Computed values

When rhombohedral thallium bismuth sulfide (TlBiS₂) (R3̄m) is calculated with GW (G0W0@PBE), the calculated energy gap is 0.54 eV. Experimentally, it has a band gap of 0.4 eV.